crystal  symmetry  case  functional  remark  result
hexagonal La2O3  P-3m1  interstitial Sb, in the lowest form on its migration path  HSE  not checked against measurements  lowest eigenvalue of the elastic dipole tensor in charge state -1, with the Fermi level at the VBM (positive for lattice expansion) 21.8 eV; intermediate principal double-force moment of the defect (elastic dipole, positive = expansive), charge -1, Fermi level at the top of the valence band 26.7 eV; maximum principal elastic dipole, charge -1, E_F − E_VBM = 0 (positive for expansion) 49.0 eV
rutile GeO2  P42/mnm  Ni on Ge's site, in its lowest form at each charge  HSE  not checked against measurements  lowest eigenvalue of the elastic dipole tensor in charge state 0 (positive for lattice expansion) -4.4 eV; second-largest principal component of the elastic dipole tensor for charge state 0 (positive if the defect expands the lattice) -3.0 eV; elastic dipole tensor, max. principal value (q = 0, > 0 for expansion) -2.4 eV
α-quartz SiO2  -  point defect Zr_Si, minimum-energy configuration at every charge state  HSE  not checked against measurements  lowest eigenvalue of the elastic dipole tensor in charge state 0 (positive for lattice expansion) -0.3 eV; second-largest principal component of the elastic dipole tensor for charge state 0 (positive if the defect expands the lattice) 4.6 eV; elastic dipole tensor, max. principal value (q = 0, > 0 for expansion) 9.9 eV
diamond cubic Si  Fd-3m  Al on Si's site next to interstitial H, in its lowest form at each charge  r²SCAN  -  lowest eigenvalue of the elastic dipole tensor in charge state 0 (positive for lattice expansion) 6.3 eV; second-largest principal component of the elastic dipole tensor for charge state 0 (positive if the defect expands the lattice) 7.4 eV; elastic dipole tensor, max. principal value (q = 0, > 0 for expansion) 8.4 eV
sinoite (Si2N2O)  -  point defect O_N, minimum-energy configuration at every charge state  HSE  not checked against measurements  lowest eigenvalue of the elastic dipole tensor in charge state -1, with the Fermi level at the VBM (positive for lattice expansion) -9.8 eV; intermediate principal double-force moment of the defect (elastic dipole, positive = expansive), charge -1, Fermi level at the top of the valence band 2.4 eV; maximum principal elastic dipole, charge -1, E_F − E_VBM = 0 (positive for expansion) 11.3 eV
theta-TaN  P-6m2  point defect H_i, in the lowest-energy configuration along its migration path  r²SCAN  a doubtful electronic state; not checked against measurements  P_min, lowest principal value of the elastic dipole tensor P_ij (P > 0 for expansion) 1.6 eV; middle principal value of the elastic dipole tensor P_ij (positive = expands the crystal) 6.9 eV; highest principal component of the elastic dipole tensor, P_max (positive for expansion of the host) 6.9 eV
beta-Ga2O3  -  (Si_Ga + C_O) complex, minimum-energy configuration at every charge state  r²SCAN  not checked against measurements  lowest eigenvalue of the elastic dipole tensor in charge state -1, with the Fermi level at the VBM (positive for lattice expansion) 1.7 eV; intermediate principal double-force moment of the defect (elastic dipole, positive = expansive), charge -1, Fermi level at the top of the valence band 2.2 eV; maximum principal elastic dipole, charge -1, E_F − E_VBM = 0 (positive for expansion) 7.2 eV
GaN  -  point defect Fe_i, minimum-energy configuration at every charge state  HSE  not checked against measurements  lowest eigenvalue of the elastic dipole tensor in charge state +1, with the Fermi level at the VBM (positive for lattice expansion) 10.5 eV; intermediate principal double-force moment of the defect (elastic dipole, positive = expansive), charge +1, Fermi level at the top of the valence band 16.2 eV; maximum principal elastic dipole, charge +1, E_F − E_VBM = 0 (positive for expansion) 16.2 eV